Simulation summary

Cr₄Pd in I4/m, (210) face by r2SCAN+rVV10 → vacuum work function 4.38 eV
ordered In₀.₅Ga₁.₅Se₃ in P3₂ by r2SCAN+rVV10 → total magnetic moment per atom 0.00 μB per atom
SrAuSnF₇ in Pc by DFT (r2SCAN) → D_calc 5.91 g/cm³, formation energy ΔEcp relative to the most competing phases 45 meV/atom, atomisation energy per atom 4.24 eV atom⁻¹
NaCdAs in P6̄2m by DFT (r2SCAN) → bulk modulus 46 GPa
Pt₂TcO₆ in P3̄1m by hybrid DFT (HSE06) → calculated minimum direct energy gap 2.22 eV
Fe₅Be₅GaSi₄ in I4, (310) face, NM calculation by DFT (r2SCAN) → vacuum work function 4.44 eV
NbCrAs₂ in P3̄m1 by DFT (r2SCAN) → average volume per atom 17.5 Å^3/atom
AlN in P4₂/mnm by DFT (r2SCAN) → shear modulus 109 GPa, Young's modulus 276 GPa [experimental value: AlN (P63mc): shear modulus = 126 GPa (ceramic, hot-pressed), Young's modulus = 345 GPa (298 K)]
CuV8O20 in Pmm2, (001) surface by DFT (r2SCAN) → surface formation energy 0.11 J/m^2
TaRe₂Si in Fm3̄m by DFT (r2SCAN) → D_calc 16.40 g/cm³, atomisation energy per atom 7.19 eV atom⁻¹, N(EF) 0.377 per eV per atom
Gd₃In₅O₁₂ in P3̄m1 by DFT (r2SCAN) (remark: with a gain too small to trust) → spin-spiral rotation angle per unit length 659 ° per nm, spin-spiral wavelength λ 5 angstrom, angle away from parallel or antiparallel alignment for the spiral's nearest rotating spins 60 °
Sr₃MgGeP₄ in Pnna by DFT (r2SCAN) → D_calc 3.35 g/cm³, formation energy ΔEcp relative to the most competing phases 92 meV/atom, atomisation energy per atom 3.71 eV atom⁻¹
SrCa₂MnAsF₅ in P6₃mc by r2SCAN+U → average volume per atom 16.9 Å^3/atom
KCN in C2 by DFT (r2SCAN) → calculated minimum direct energy gap 3.30 eV
YFeSc₂O₆ in Pc by r2SCAN+U → largest local moment 3.90 Bohr magnetons, spontaneous magnetization 0.00 T, energy change from FM to the most stable non-FM ordering -178 meV per magnetic atom
WTc2O7 in I-4m2 by SCAN → D_calc 6.43 g/cm³, N(EF) 0.60 per eV per atom
Ba₂PI in R3̄m, (0001) face by DFT (r2SCAN) (remark: may be polar) → surface formation energy 0.75 J/m^2
Ca₃CuOsO₆ in R3̄c by r2SCAN+U → calculated minimum direct energy gap 1.26 eV
CoPt in P6₃/mmc by DFT (r2SCAN) → total magnetic moment per atom 1.16 μB per atom [experimental value: CoPt (CuAu type, P4/mmm): saturation moment per atom = 1 μB (0 K, ordered state)]
Pd3AgH4 in Fm-3m by DFT (r2SCAN) → shear modulus 20 GPa, Young's modulus 57 GPa
Ca₃SnO₄ in R3m by DFT (r2SCAN) → D_calc 4.30 g/cm³, formation energy ΔEcp relative to the most competing phases 146 meV/atom, atomisation energy per atom 5.27 eV atom⁻¹
Sr2NiO4 in Fd-3m, (211) surface by DFT (r2SCAN) (remark: perhaps lowered by a distortion) → surface formation energy 0.50 J/m^2
CuCo₂Se₂ in P4̄m2 by DFT (r2SCAN) → shear modulus 21 GPa, Young's modulus 57 GPa
Hf₃B in Pnma by DFT (r2SCAN) → ΔHf -0.39 eV atom⁻¹